Sc(O2)(PO4) in P21/c
functional: DFT-r2SCAN
calculated least direct gap: 2.92 eV

SrHfSi2O7 in C2
functional: DFT-HSE06
calculated least direct gap: 6.86 eV
calculated band gap with spin-orbit coupling: 6.86 eV
calculated least direct gap with spin-orbit coupling: 6.86 eV

Rb2KOsO4 in I4/mmm
functional: DFT-HSE06
calculated least direct gap: 1.77 eV

Al1 Cs1 H6 Mg1 in Imma
functional: DFT-HSE06
calculated least direct gap: 4.73 eV
calculated band gap with spin-orbit coupling: 4.62 eV

Cs1 F6 H1 Rh1 in P-1
functional: DFT-r2SCAN
calculated least direct gap: 0.84 eV

YMnO4 in I41/amd
functional: DFT-HSE06
calculated least direct gap: 3.25 eV

TlCu2HfBr8 in P-1
functional: r²SCAN+rVV10
calculated least direct gap: 0.40 eV
calculated band gap with spin-orbit coupling: 0.32 eV

MgCdTe2 in Amm2
functional: DFT-HSE06
calculated least direct gap: 2.23 eV
calculated band gap with spin-orbit coupling: 1.98 eV
calculated least direct gap with spin-orbit coupling: 1.98 eV

C2H2BrN3 in Pbca
functional: DFT-HSE06
calculated least direct gap: 5.90 eV
calculated band gap with spin-orbit coupling: 5.89 eV

Ba3PtSe2 in Immm
functional: DFT-HSE06
calculated least direct gap: 2.67 eV
calculated band gap with spin-orbit coupling: 2.48 eV
calculated least direct gap with spin-orbit coupling: 2.51 eV

C6H4Cl2N2Ni in Pnma
functional: DFT-HSE06
calculated least direct gap: 3.92 eV

Fe1 Se5 Th2 in C2/c
functional: DFT-HSE06
calculated least direct gap: 2.06 eV
calculated band gap with spin-orbit coupling: 1.88 eV

MnTiF6·6H2O in R-3
functional: DFT-HSE06
calculated least direct gap: 3.18 eV

As2 Mg1 O6 in P-31m
functional: GW (G₀W₀@r²SCAN)
calculated least direct gap: 6.34 eV
quasiparticle weight at valence top: 0.79
quasiparticle weight at conduction bottom: 0.84
calculated band gap with spin-orbit coupling: 6.21 eV
calculated least direct gap with spin-orbit coupling: 6.34 eV

La2 O6 Rh1 Zn1 in R-3
functional: DFT-HSE06
calculated least direct gap: 1.40 eV

In2(HPO3)3 in P63/m
functional: DFT-r2SCAN
calculated least direct gap: 5.51 eV

Ag1 Np1 Sc1 Se4 in Imma
functional: DFT-HSE06
calculated least direct gap: 1.89 eV

Ca2 O6 Ru1 Sn1 in P21/c
functional: DFT-r2SCAN
calculated least direct gap: 0.58 eV
calculated band gap with spin-orbit coupling: 0.48 eV

TlNpH2Cl8 in P-1
functional: DFT-HSE06
calculated least direct gap: 2.67 eV

K1 S4 Sc2 Tl1 in P-6m2
functional: DFT-HSE06
calculated least direct gap: 3.24 eV
calculated band gap with spin-orbit coupling: 1.96 eV
calculated least direct gap with spin-orbit coupling: 3.22 eV

Ca1 F8 In2 in C2/m
functional: DFT-HSE06
calculated least direct gap: 6.91 eV
calculated band gap with spin-orbit coupling: 6.90 eV

Cd3Mn2Te5 in I-4m2
functional: DFT-HSE06
calculated least direct gap: 2.27 eV
calculated band gap with spin-orbit coupling: 2.07 eV

F6 K2 Mn1 Zn1 in Fm-3m
functional: DFT-HSE06
calculated least direct gap: 4.61 eV

Al2O3 in Pbca
functional: DFT-HSE06
calculated least direct gap: 7.67 eV
calculated band gap with spin-orbit coupling: 7.66 eV
experiment: Al2O3 (phase not stated): band gap = 8.7 eV; Al2O3 (α (sapphire), R-3c): band gap = 8.8 eV